Calculated properties

Calculations on the initial uptake of bis(cyclopentadienyl)ruthenium after the inhibitor trimethoxy(propyl)silane (100 Pa; a layer with a one-molecule gap in each cell wherever it stays) on bare TiN(100) versus amorphous SiO2 with 4.1 OH per nm² (precursor at 10 Pa) with transition-state theory on optB88-vdW//r2SCAN+rVV10 (no better than guessing on published processes) (remark: r2SCAN+rVV10 missed its lab check on sticking probabilities; first steps on ideal surfaces, not a film's selectivity; one patch of a glass that a learned potential made; the slab has a lower form; this approach missed its lab check on selectivity; uptake on TiN(100) may be too high) yield a log10(rate on TiN(100) / rate on SiO2) at 150 °C of 14.0.